First-principles data

ZnHfN2 (R-3m) / DFT-r2SCAN / calculated minimum direct band gap with spin-orbit coupling 2.44 eV
elpasolite ScKRb2F6 (Fm-3m) / DFT-HSE06 / calculated VBM–CBM gap 8.7 eV
tetragonal SnRu5Sc4 (P4/mmm) / DFT-r2SCAN / ε″ (interband, 0.5 eV) 59 / ε″ (interband, 0.75 eV) 27 / ε″ (interband, 1 eV) 10 / ε″ (interband, 1.25 eV) 7.7 / ε″ (interband, 1.5 eV) 7.1 / ε″ (interband, 2 eV) 9.5
monoclinic UY2K3Se6 (C2/m) / r²SCAN+rVV10 / saturation magnetic polarisation Js 0.10 T